Simulation summary

amorphous InGaZnO4, O atom (bonded to 2 In and 1 Ga; to 3 In and 1 Ga without the defect; 2.91 Å from the defect) at interstitial H (charge -1; as a hydroxyl; nearest metals Zn at 2.4 Å, Ga at 2.6 Å, In at 2.6 Å, In at 2.9 Å and Zn at 3.2 Å) / r²SCAN (remark: such values missed their lab check; a learned potential made the glass; it may ionize in a larger cell; metals trap two of the electrons, and in HSE06 such forms are almost never as stable as charge +1; includes a lasting rearrangement of the glass) / quadrupole coupling C_Q of ¹⁷O 4.35 MHz / field-gradient asymmetry η 0.52